At the GGA-PBEsol level, W2ZrSi2 (I4/mmm, No. 139) shows a density of states within about 0.2 eV of the Fermi energy of 0.786 states/eV per atom.
At the r²SCAN level, orthorhombic PtGe (biaxial ε_∥ = +0.8%, (001) plane) shows a density of states within about 0.2 eV of the Fermi energy of 0.230 states/eV per atom, a strain energy per atom of 1.360 meV/atom and an average of the two in-plane principal stresses (tension taken as positive) of 1.815 GPa.
At the GGA-PBEsol level, Ti6IrPd (P-6m2) shows a density of states within about 0.2 eV of the Fermi energy of 1.403 states/eV per atom.
According to BLYP, Pt3In (Pm-3m, No. 221) (constrained to the Pt3Ag lattice) (remark: doubtful) has a density of states within about 0.2 eV of the Fermi energy of 0.831 states/eV per atom.